DFT results

PET-OMat-S (machine-learned potential) predicts that VZrC2 (space group No. 12) (under uniaxial strain of +0.8% in the [100] direction) has an E_strained − E_unstrained of 0.745 meV atom⁻¹ and a uniaxial stress σ (positive in tension) of 2.717 GPa.
GGA-PBE gives Al4CuAu (space group No. 66) (remark: doubtful: it includes the strain energy of another functional's geometry) a formation energy from the elements of -0.21 eV atom⁻¹.